According to r2SCAN+D3(BJ), C₁₂H₁₀CuN₁₂ (P1̄) (+0.75% (001) biaxial strain) has a largest local spin magnetic moment μ_spin of 0.679 μ_B, an elastic strain energy of 0.103 meV/atom and a mean in-plane stress (negative in compression) of 0.209 GPa. At the BEEF-vdW level, Rb₂NiPbO₄ (P2/m) shows a largest local spin magnetic moment μ_spin of 1.541 μ_B. According to PBEsol, Cs₃RbRhO₄ (Cm) has a largest local spin magnetic moment μ_spin of 1.525 μ_B. At the HSE06 level, stibivanite-2M (Sb₂VO₅) (spin-polarized, FM) shows a largest local spin magnetic moment μ_spin of 1.053 μ_B. At the WC level, CoNbO₃ (R3̄) (remark: not the ground state) shows a largest local spin magnetic moment μ_spin of 1.980 μ_B. According to HSE06, BiTiF₆ (R3̄) has a largest local spin magnetic moment μ_spin of 0.908 μ_B. According to r2SCAN, MgCdCoAs2O8 (P1) (+1.6% biaxial strain in the (001) plane, other dimensions held) has a largest local spin magnetic moment μ_spin of 2.699 μ_B. At the HSE06 level, MnWSe₄ (P2/c) shows a largest local spin magnetic moment μ_spin of 3.607 μ_B.